{"formula": "an adatom of In on free-standing monolayer 2H-MoSe2", "xc": "rev-vdW-DF2", "remark": "not checked against measurements", "binding energy of the free neutral atom to the sheet (positive if bound) [eV]": 1.17}
{"formula": "an adatom of Se on free-standing monolayer 2H-WSe2", "xc": "rev-vdW-DF2", "remark": "not checked against measurements", "binding energy of the free neutral atom to the sheet (positive if bound) [eV]": 1.39}
{"formula": "an adatom of Hf on free-standing monolayer 2H-WS2", "xc": "r2SCAN+rVV10", "remark": "the same atoms are lower as another defect; not checked against measurements", "binding energy of the free neutral atom to the sheet (positive if bound) [eV]": 2.18}